Computed values

Compound & Symmetry & Case & Method & Remark & Lowest resonant phonon-scattering frequency (sharp or broad, from the scattering phase shifts) [THz] \\
\hline
4H-silicon carbide & P6$_{3}$mc & Ca substituting for Si, 4H structure, k site of the Si sublattice, defect charge -2 & r2SCAN + T-matrix & not checked against measurements; the defect's scattering is probably a little low; a charged defect's resonance can depend on the cell's size & 5.0 \\
wurtzite aluminum nitride & P6$_{3}$mc & P substituting for N, charge state +1, 1 unpaired electron & PBEsol (partly with r2SCAN force constants) + T-matrix & not checked against measurements; the defect's scattering is probably a little low; a charged defect's resonance can depend on the cell's size; leaves out scattering by the defect's spin or reorientation; sensitive to a small gap between the defect's levels & 3.6 \\
monoclinic hafnium dioxide & - & Au substituting for Hf, relaxed off-site Au, interstitial–vacancy-like configuration, defect charge -3 & HSE06 (partly with r2SCAN force constants) + T-matrix & not checked against measurements; the defect's scattering is probably a little low; a charged defect's resonance can depend on the cell's size; the host's anharmonic force constants fit less well than usual & 1.7 \\
zinc-blende boron nitride & - & Cl substituting for N, zero net charge & r2SCAN + T-matrix & not checked against measurements & 11 \\
β-Ga2O3 & C2/m & P on O's site, threefold (two tetrahedral Ga neighbors) O site, charge -1, P relaxed off the site & PBEsol (partly with r2SCAN force constants) + T-matrix & not checked against measurements; the defect's scattering is probably a little low; a charged defect's resonance can depend on the cell's size & 2.7 \\
silicon-I & - & interstitial Al, charge state +2, 1 unpaired electron & PBEsol (partly with r2SCAN force constants) + T-matrix & not checked against measurements; leaves out scattering by the defect's spin or reorientation & 6.3 \\
wurtzite gallium(III) nitride & - & interstitial Ta, defect charge of +3 & HSE06 (partly with r2SCAN force constants) + T-matrix & not checked against measurements; the defect's scattering is probably a little low; a charged defect's resonance can depend on the cell's size; rough, as a distortion around the defect is nearly unstable & 1.1 \\
zinc-blende BP & F-43m & interstitial N, charge +1 & PBEsol (partly with r2SCAN force constants) + T-matrix & not checked against measurements; from a small supercell, whose images affect the defect strongly & 5.4 \\
zinc-blende Ge$_{0.5}$Si$_{0.5}$ & - & Cd substituting for Si, ordered cell, defect charge -2 & PBEsol (partly with r2SCAN force constants) + T-matrix & not checked against measurements; the real, disordered material conducts heat much less well & 1.6 \\